Simulation summary

GaInY2O6 (#187), -1% axial strain in the [1-100] direction | PBEsol | conduction-band effective mass: 0.37 m0